Computed values

V_O with NH added, near the amorphous HfO2/amorphous InGaZn4O7 interface, a-HfO2 side of interface 1, d = 0.2 Å by HSE06 (remark: one site in one model; the passivant doesn't stay bonded at the defect; the defect moves or rebonds away from this site; includes a wider rearrangement of the stack; its depth differs with its charge; this method missed its lab check) => Fermi level above the amorphous InGaZn4O7 VBM at which charge states +4 and +3 have equal formation energy 1.45 eV
C on O's site with added H near the interface of amorphous Al2O3 on amorphous InGaZn4O7, 6.6 Å into the amorphous InGaZn4O7 from interface 1 by HISS (remark: one site in one model; the passivant doesn't stay bonded at the defect; includes a wider rearrangement of the stack; an unsure charge correction; its depth differs with its charge; the same calculation in HSE06 missed its lab check) => Fermi level above the amorphous InGaZn4O7 VBM at which charge states +7 and +5 have equal formation energy 2.35 eV